Calculated properties

anatase TiO2 (I41/amd) / r2SCAN / energy spacing of the two uppermost valence bands: 0.00 eV
Zr2Fe3Ni4 (C2/m) / r2SCAN / elastic stiffness C46: 6.9 GPa
rubidium strontium nickel fluoride (Rb3SrNi2F9) (P-3m1) / r²SCAN+U / electron effective mass in the ab plane: 17 m₀
barium calcium silver fluoride (BaCaAgF7) (P21/c) / r2SCAN / elastic stiffness C46: -8.6 GPa
bismuth magnesium gallium oxide (BiMg2GaO6) (R3) / r²SCAN shifted to the HSE06 gap / RI (long-wavelength limit): 2.09 / high-frequency relative permittivity: 4.37 / refractive index at 589 nm: 2.20 / Δn(λ → ∞): 0.026 / Δn(589 nm): 0.018 / constringence: 10
lanthanum palladium germanide (LaPdGe2) (Cmcm) / r2SCAN / electric field gradient (EFG) Vzz at lanthanum nuclei: 3.26 ×10²¹ V/m² / asymmetry parameter of the electric field gradient at La: 0.02 / La quadrupolar coupling constant CQ (absolute value): 16.2 MHz / highest zero-field quadrupole resonance frequency of the La nuclei: 3.48 MHz
H5 O8 P2 Rb1 (C2/c) / r²SCAN + spin-orbit coupling / r2SCAN Eg w/ SOC: 6.48 eV
O15 P5 W1 (P21/m) / r²SCAN+U+rVV10 shifted to the HSE06 gap / refractive index at 589 nm in a direction 26° from the a axis: 1.67 / refractive index nb at 589 nm: 1.67 / refractive index at 589 nm at 12° to the c axis: 1.85